Simulation summary

Compound & Case & Theory & Remark & r(C···H) of the scissile bond in the transition structure [Å] & Modulus of the imaginary harmonic frequency of the transition structure on a rigid slab [cm⁻¹] & q$_{ads}$(TS), net Bader charge [e] & ZPVE correction to the forward barrier height [eV] \\
\hline
reaction Ir(EtCp)(cod)* → Ir(cyclo[C(CH2CH2)CHCHCHCH])(cod)* + H* on Ir(100) & cod: 1,5-cyclooctadiene & rev-vdW-DF2 & - & 1.44 & 869 & 0.12 & -0.17 \\
HCOOH* → COOH* + H* on Rh(211) precovered with 1.7 hfac nm⁻² & 1.78 nm² cell, hfac: hexafluoroacetylacetonate & rev-vdW-DF2 & the layer has a lower arrangement that the search missed; the search may have missed a lower arrangement of the layer; the saddle is mainly another motion than the bond's breaking & 1.15 & 153 & -0.12 & -0.08 \\
reaction Ru(Me-amd)2(CO)2* → Ru(CH3NC(CH3)NCH2)(Me-amd)(CO)2* + H* on Ru(0001) precovered with 5.0 CH3 per nm² & 1.59 nm² cell, Me-amd: N,N'-dimethylacetamidinate & rev-vdW-DF2 & - & 1.49 & 900 & -1.20 & -0.19 \\